Calculations on the L12 Al3Sc(111) / 4 atomic planes of bcc W(110) / L12 Al3Sc(111) junction (listed from the bottom up, matched at 3:12:3 surface cells, strained by up to 2.6%, close-packed rows parallel, the two leads aligned) with r²SCAN (remark: an idealized interface) yield a net areal charge density σ_Bader of the lower Al3Sc of 7.2 e/nm², a Bader charge transfer per unit area, W (positive when the W donates electrons) of -14.3 e/nm² and a net Bader charge per area of the upper Al3Sc of 7.2 e/nm².

Calculations on the L12 Al3Sc(111) / 4 atomic planes of W2N (fcc metal with ordered N in half of its octahedral holes)(001) / L12 Al3Sc(111) junction (listed from the bottom up, matched at 3:5:3 surface cells, strained by up to 3.1%, close-packed rows parallel, the two leads twinned) with r²SCAN (remark: an idealized interface) yield a net areal charge density σ_Bader of the lower Al3Sc of 5.7 e/nm², a net Bader charge per unit area of the W2N of -11.4 e/nm² and a net Bader charge per area of the upper Al3Sc of 5.7 e/nm².